Calculated properties

[r2SCAN] a-Zr0.53La0.47O1.074N0.46 (remark: a learned potential made the glass): ε(0) = 26.436
[r2SCAN+rVV10] amorphous 55.9SiO2-36.6GeO2-7.5Al2O3 (mol%) (remark: a learned potential made the glass; this method failed its lab check; its conductivities tend to be low): κAF at 600 K = 0.859 W/(m·K)
[r2SCAN with HSE06's shift] amorphous Ge28As10Se53S9 (remark: a learned potential made the glass): refractive index at 1550 nm = 2.587
[r2SCAN+rVV10] amorphous 80Al2O3-20B2O3 (mol%) (remark: a learned potential made the glass): optical dielectric constant = 2.74, static permittivity εs = 7.57
[r2SCAN] a-La20Al20O60, Te atom occupying an Al site (TeAl), mean over sites, Fermi level at the valence band's top, against trigonal Te and fcc Al (remark: the same calculation in HSE06 failed its lab check; a learned potential made the glass): formation energy E^f[X^q] at q = +3 = 2.93 eV, formation energy E^f[X^q] at q = +2 = 4.22 eV, formation energy E^f[X^q] at q = +1 = 4.56 eV, formation energy E^f[X^q] at q = 0 = 7.35 eV
[HSE06] a-Al0.58Si0.37La0.05O0.843N0.562 (remark: a learned potential made the glass): calculated bandgap with tail states = 4.157 eV
[r2SCAN] a-Ge46S35Se19 (remark: a learned potential made the glass): ε(0) = 16.120
[r2SCAN+rVV10] amorphous In70Si21Zn9 oxide (remark: a learned potential made the glass; this method failed its lab check; its conductivities tend to be low): κAF at 600 K = 0.774 W/(m·K)
[r2SCAN+rVV10] amorphous 60ZnO-40SnO2 (mol%) (remark: a learned potential made the glass; this method failed its lab check; its conductivities tend to be low): κAF at 300 K = 0.830 W/(m·K), heat diffusivity at 300 K = 0.313 mm²/s
[r2SCAN+rVV10] amorphous 57.5HfO2-14.9Y2O3-27.6SiO2 (mol%) (remark: a learned potential made the glass; this method failed its lab check; its conductivities tend to be low): κAF at 100 K = 0.383 W/(m·K), κAF at 150 K = 0.522 W/(m·K), κAF at 200 K = 0.624 W/(m·K), κAF at 250 K = 0.696 W/(m·K), κAF at 400 K = 0.814 W/(m·K), κAF at 500 K = 0.852 W/(m·K)
[r2SCAN+rVV10] a-Ge25Sb9Se61Te5 (remark: a learned potential made the glass; this method failed its lab check; its conductivities tend to be low): κAF at 300 K = 0.144 W/(m·K), heat diffusivity at 300 K = 0.113 mm²/s
[r2SCAN+rVV10] amorphous Ti58Ta42 oxide (remark: a learned potential made the glass): harmonic lattice specific heat CV at 100 K = 0.162 J g⁻¹ K⁻¹, harmonic lattice specific heat CV at 150 K = 0.253 J g⁻¹ K⁻¹, harmonic lattice specific heat CV at 200 K = 0.325 J g⁻¹ K⁻¹, harmonic lattice specific heat CV at 250 K = 0.379 J g⁻¹ K⁻¹, harmonic lattice specific heat CV at 300 K = 0.420 J g⁻¹ K⁻¹, harmonic lattice specific heat CV at 400 K = 0.474 J g⁻¹ K⁻¹